r2SCAN predicts that WNi2Rh in Pnma has a unscreened plasma energy of free electrons of 3.26 eV, a least unscreened plasma energy over polarisations of 2.54 eV, a lowest plasmon of 14.87 eV, a sunlight absorbed by an opaque piece of 38 %, a daylight through a 10 nm film of 10 % and a width of hyperbolic range of 0.00 eV.
r2SCAN gives Ba2BiPtO6 in Fm-3m a unscreened plasma energy of free electrons of 3.30 eV, a lowest plasmon of 1.30 eV, a width of clear window above plasmon of 0.25 eV, a sunlight absorbed by an opaque piece of 64 %, a daylight through a 10 nm film of 62 % and a mean interband ε2 from 800 to 2500 nm of 2.8.
r2SCAN gives Pt2PdAl in Fmmm a unscreened plasma energy of free electrons of 4.64 eV, a least unscreened plasma energy over polarisations of 4.36 eV, a lowest plasmon of 17.73 eV, a sunlight absorbed by an opaque piece of 38 %, a daylight through a 10 nm film of 15 % and a width of hyperbolic range of 0.00 eV.
r2SCAN gives Ti5Mn3 in P4/mmm a unscreened plasma energy of free electrons of 3.65 eV, a least unscreened plasma energy over polarisations of 2.44 eV, a lowest plasmon of 9.85 eV, a sunlight absorbed by an opaque piece of 44 %, a daylight through a 10 nm film of 18 % and a width of hyperbolic range of 0.00 eV.
r2SCAN predicts that MgZr2 in I4/mmm has a unscreened plasma energy of free electrons of 3.60 eV, a least unscreened plasma energy over polarisations of 3.03 eV, a lowest plasmon of 13.29 eV, a plasmonic quality −ε1/ε2 at 633 nm of 0.11, a sunlight absorbed by an opaque piece of 40 % and a daylight through a 10 nm film of 21 %.
r2SCAN gives Mg2Ir2Si3 in C2/m a unscreened plasma energy of free electrons of 4.82 eV, a least unscreened plasma energy over polarisations of 3.64 eV, a lowest plasmon of 19.83 eV, a plasmonic quality −ε1/ε2 at 633 nm of 0.04, a sunlight absorbed by an opaque piece of 48 % and a daylight through a 10 nm film of 40 %.
r2SCAN predicts that Au4AlGe in C2/c has a unscreened plasma energy of free electrons of 5.74 eV, a least unscreened plasma energy over polarisations of 5.54 eV, a plasmonic quality −ε1/ε2 at 633 nm of 0.85, a sunlight absorbed by an opaque piece of 25 %, a daylight through a 10 nm film of 20 % and a width of hyperbolic range of 0.00 eV.
r2SCAN gives HoCu2Ge2 in I4/mmm a unscreened plasma energy of free electrons of 4.78 eV, a least unscreened plasma energy over polarisations of 4.44 eV, a lowest plasmon of 16.35 eV, a plasmonic quality −ε1/ε2 at 633 nm of 0.11, a sunlight absorbed by an opaque piece of 44 % and a daylight through a 10 nm film of 31 %.